Simulation summary

| Compound | Symmetry | System | Theory | Result |
|---|---|---|---|---|
| La3Ag5Zn6 | C2/m | neutral Zn vacancy (6-fold site), 28-atom cell | r2SCAN | DOS within ~0.4 eV of EF 0.583 states/eV per atom |
| Mg5AgZn2 | Fmmm | neutral Mg vacancy (14-fold site), 32-atom cell | PBEsol | DOS within ~0.4 eV of EF 0.327 states/eV per atom |
| TiMo3S7Se | Pm | As substituting for S (site 6 of 7), 1 in 28 | rVV10 | DOS within ~0.4 eV of EF 0.351 states/eV per atom |
| Sn5SiGe6 | P1, #1 | Ga_Sn (next to 3 Ge and 1 Sn), 1 in 10 | PBEsol | DOS within ~0.4 eV of EF 0.163 states/eV per atom |
| BaLa8Ir4 | P-1, #2 | Vac_Ir⁰ (site 1 of 2), 26-atom cell | r2SCAN | DOS within ~0.4 eV of EF 1.037 states/eV per atom |
| NbAl3 | Pm-3m, #221 | - | OFR2 | DOS within ~0.4 eV of EF 0.514 states/eV per atom |
| TiNb3C2N2 | I4/mmm, #139 | - | HSE06 | DOS within ~0.4 eV of EF 0.340 states/eV per atom |
| WMo2VTe8 | Pmm2, #25 | - | TASK | DOS within ~0.4 eV of EF 0.288 states/eV per atom; spin polarization near EF -20.42 %; largest on-site spin moment 1.658 Bohr magnetons |
| A15 Ta3Au | - | Ru_Au, 1 in 8 | rev-vdW-DF2 | DOS within ~0.4 eV of EF 1.032 states/eV per atom |
| TiCo4Al5 | P4/mmm | - | PBEsol | DOS within ~0.4 eV of EF 0.539 states/eV per atom |
| SrLaAuIn | F-43m, #216 | Lu_La, 1 in 8 | PBEsol | DOS within ~0.4 eV of EF 0.652 states/eV per atom |
| AuSb4Te7 | P-3m1 | Bi substituting for Sb (site 2 of 2), 1 in 12 | r2SCAN+rVV10 | DOS within ~0.4 eV of EF 0.305 states/eV per atom |
| PtCuTe4 | P2/m, #10 | Vac_Te⁰ (next to 1 Cu and 2 Pt), 48-atom cell | vdW-DF-C09 | DOS within ~0.4 eV of EF 0.486 states/eV per atom |
| perovskite Ti3AlC | - | Br_C, 25% Br | r2SCAN | DOS within ~0.4 eV of EF 0.762 states/eV per atom |
| YWO4 | C2/c, #15 | H_i⁰, 24-atom cell | HSE06 | DOS within ~0.4 eV of EF 0.180 states/eV per atom |
| La2Sc2In2O | I4/mmm, #139 | Ge_In, 1 in 10 | PBEsol | DOS within ~0.4 eV of EF 0.710 states/eV per atom |